SnGeSe2S in P21 was studied in r²SCAN+rVV10, where its average Se nearest-neighbor distance equals 2.361 Å and its average S nearest-neighbor distance equals 2.231 Å.
Within r²SCAN+rVV10, InAlSeS in Pnma, no. 62 is found to have an average Se nearest-neighbor distance of 2.291 Å.
Within PBEsol, Ba2SeS3 in P1, no. 1 is found to have an average Se nearest-neighbor distance of 2.287 Å.
Pb2Sn2Se2STe in Amm2 was studied in r²SCAN+rVV10, where its average Se nearest-neighbor distance equals 2.665 Å.
NiC2N2Se2 in C2/m, no. 12 was studied in r²SCAN+rVV10, where its average Se nearest-neighbor distance equals 1.798 Å.
Within PBEsol, Li4Si2Se3S3 in P1, no. 1 is found to have an average Se nearest-neighbor distance of 2.223 Å.
BaScCuTe2Se in Cmc2_1, no. 36 was studied in r2SCAN, where its average Se nearest-neighbor distance equals 2.420 Å.
Within PBEsol, Au4C6Se3S3 in P1 is found to have an average Se nearest-neighbor distance of 1.921 Å.
K2Y2Si2SeS7 in P1, no. 1 was studied in HSE06, where its average Se nearest-neighbor distance equals 2.254 Å.
Cs2Cu2Cd2Se3S in Cm, no. 8 was studied in r2SCAN, where its average Se nearest-neighbor distance equals 2.263 Å and its average S nearest-neighbor distance equals 2.139 Å.
Within HSE06, Ba2CaB2Se6 in C2/m, no. 12 is found to have an average Se nearest-neighbor distance of 1.943 Å.
Within r2SCAN, BaAg2GeSe2S2 in Fmm2, no. 42 is found to have an average Se nearest-neighbor distance of 2.360 Å.